DFT results

Q: What does r²SCAN+rVV10 give for SrPtGe3 (I4mm)?
A: The ρ is 8.17 g/cm3, the decomposition energy ΔE_d (compound minus competing phases) is -34 meV/atom, the cohesive energy of the solid is 4.72 eV per atom and the DOS(E_F) is 0.29 per eV per atom.

Q: What does r²SCAN+rVV10 give for BaIn3I5 (Cmcm)?
A: The ρ is 4.97 g/cm3, the decomposition energy ΔE_d (compound minus competing phases) is 53 meV/atom and the cohesive energy of the solid is 2.91 eV per atom.

Q: What does r²SCAN give for Y₂Ru₂Al (I4/mmm)?
A: The ρ is 6.70 g/cm3, the decomposition energy ΔE_d (compound minus competing phases) is 164 meV/atom, the cohesive energy of the solid is 5.23 eV per atom and the DOS(E_F) is 0.70 per eV per atom.

Task: estimate the Band-to-band tunnelling model with HSE06 gap and PBE momentum matrix elements result for 10 µm thick 2H-C with a doping concentration of 5×10¹⁵ cm⁻³ (remark: an upper limit).
Answer: log₁₀ J_tun at breakdown -20 A/cm²

Q: What does r²SCAN give for the (010) surface of AcB4O6N (Pmn21)?
A: The surface energy γ is 0.88 J/m^2.

Task: estimate the r²SCAN result for Ba2Sb (I4/mmm).
Answer: E_form -1.09 eV per atom

Task: estimate the r²SCAN result for the (111) silicon face of cubic SiC strained by −2.5% with two-thirds of its sites occupied by bromine and the rest by chlorine.
Answer: surface ionization potential 6.33 eV

Q: What does r²SCAN give for CsBiCo2O6 (R-3)?
A: The E_form is -1.32 eV per atom.

Task: estimate the r²SCAN result for RbKAl₂Ge₂ (R3m).
Answer: net magnetization 0.00 μB/atom

Q: What does r²SCAN+rVV10 give for NaC₃ (P6₃/mmc)?
A: The ρ is 1.60 g/cm3, the decomposition energy ΔE_d (compound minus competing phases) is 16 meV/atom, the cohesive energy of the solid is 6.05 eV per atom and the DOS(E_F) is 0.28 per eV per atom.

Task: estimate the r²SCAN result for Cu₂ZnO₄ (I4₁/amd).
Answer: atomic volume 10.9 A^3/atom

Q: What does r²SCAN+rVV10 give for Cs₂Na₆Pd (P3̄m1)?
A: The atomic volume is 46.9 A^3/atom.